{"compound": "La2W4SiGe3C2", "space_group": "I4mm", "method": "MS1", "formation energy [eV per atom]": -0.30}
{"compound": "TaPtAl", "space_group": "Imma", "method": "hybrid DFT (HSE06)", "remark": "without LO-TO splitting", "highest zone-center phonon [cm⁻¹]": 518}
{"compound": "BaLaNi2As2", "space_group": "P-3m1", "method": "DFT (LDA)", "density of states within about 0.2 eV of the Fermi level [states/eV per atom]": 0.473}
{"compound": "ScInAl2N4", "space_group": "P2/m", "method": "PET-OMAD-S (machine-learned potential)", "lowest optical phonon at the zone centre (negative if imaginary) [cm⁻¹]": 150.4, "mean lattice thermal conductivity at 300 K [W/(m K)]": 13.20, "mean lattice thermal conductivity at 300 K with a single isotope of each element [W/(m K)]": 13.21}
{"compound": "YScIn2N4", "space_group": "R3m", "method": "DFT (LDA)", "remark": "doubtful: it includes the strain energy of another functional's geometry", "formation energy [eV per atom]": -1.30}
{"compound": "ZrPtSn", "space_group": "F-43m", "method": "PBE0", "computed smallest direct gap [eV]": 2.804}
{"compound": "HgSn2ZnSe4", "space_group": "C2/m", "method": "rev-vdW-DF2", "remark": "doubtful: it includes the strain energy of another functional's geometry", "formation energy [eV per atom]": -0.35}
{"compound": "Rb2AsF5", "space_group": "I4mm", "system": "cell parameters taken from Cs2AsF5", "method": "DD-PBE0", "computed smallest direct gap [eV]": 9.290}
{"compound": "PbS", "space_group": "P2_1/m", "system": "at 1.5 GPa", "method": "DFT (r2SCAN)", "lattice constant a [Å]": 5.831, "lattice constant b [Å]": 3.966, "lattice constant c [Å]": 9.881, "density [g/cm³]": 6.957, "mean distance to the nearest neighbour [Å]": 2.719, "shortest distance from S to its first shell of neighbours [Å]": 2.690, "observed": "PbS (rock salt, Fm-3m) at ambient pressure: density = 7.6 g/cm³ (300 K)"}
{"compound": "AgO", "space_group": "P4_2/mmc", "method": "WC", "remark": "doubtful: it includes the strain energy of another functional's geometry", "formation energy [eV per atom]": -0.10, "observed": "Ag2O2 (P21/c): formation enthalpy = -24.28 kJ/mol"}
{"compound": "CrIr3", "space_group": "Pm-3m", "method": "DFT (r2SCAN)", "density of states within about 0.4 eV of the Fermi level [states/eV per atom]": 0.687, "spin polarisation near the Fermi level [%]": 36.35, "largest spin moment on one atom [μB]": 2.381}
{"compound": "MgPbF6", "space_group": "R-3", "method": "QSGW", "computed smallest direct gap [eV]": 9.165}